The point defect I_Se in ZrGaSe (P4/nmm, tetragonal) (sublattice concentration 1/8) was studied in SCAN, where its N(E) within ~0.4 eV of EF equals 0.425 states/eV per atom.

Within HLE17, Sr3Al2SnO9 (P-3m1, trigonal) is found to have a N(E) within ~0.4 eV of EF of 0.583 states/eV per atom.

Mg substituting for Ta in TaS2 (R-3m) (1 in 8) was studied in TM (remark: doubtful), where its N(E) within ~0.4 eV of EF equals 0.364 states/eV per atom.

Within MS1, Ti5CrSi2 (P-4m2, tetragonal) is found to have a N(E) within ~0.4 eV of EF of 1.311 states/eV per atom.

The point defect Ge_Si (site 7 of 10) in Sn2Si5 (P1, triclinic) (sublattice concentration 1/20) was studied in LDA, where its N(E) within ~0.4 eV of EF equals 0.111 states/eV per atom.

Within HSE, Ag3In5Sn (Cm, monoclinic) is found to have a N(E) within ~0.4 eV of EF of 0.347 states/eV per atom.

Within r²SCAN, Co2PdAu6 (C2/m, monoclinic) is found to have a N(E) within ~0.4 eV of EF of 0.411 states/eV per atom, a spin polarisation of the electronic states near the Fermi level of -30.99 %, an arithmetic mean of the Voigt and Reuss shear moduli of 32.29 GPa, a Hill Young's modulus EH of 90.55 GPa, a maximum site-projected spin moment of 2.079 μ_B and a VRH Poisson's ratio of 0.402.

Within HSE, TiNb2Ru4Al (R-3m, rhombohedral) is found to have a N(E) within ~0.4 eV of EF of 0.281 states/eV per atom.

Within r2SCAN+rVV10, Ta4Co7Ag (R-3m, rhombohedral) is found to have a N(E) within ~0.4 eV of EF of 1.060 states/eV per atom, a spin polarisation of the electronic states near the Fermi level of -1.91 % and a maximum site-projected spin moment of 1.643 μ_B.

Within GGA-PBEsol, a vanadium-on-Mo substitution in W2MoAl (Ama2, orthorhombic) (sublattice concentration 1/8) is found to have a N(E) within ~0.4 eV of EF of 0.391 states/eV per atom.

Within BEEF-vdW, Sb substituting for Ge in Hf3GeN2 (P63/mmc) (25% Sb) is found to have a N(E) within ~0.4 eV of EF of 0.350 states/eV per atom.

The point defect Cu_Si in La4Si2Sb (I-42d, tetragonal) (sublattice concentration 1/8) was studied in HSE, where its N(E) within ~0.4 eV of EF equals 0.612 states/eV per atom.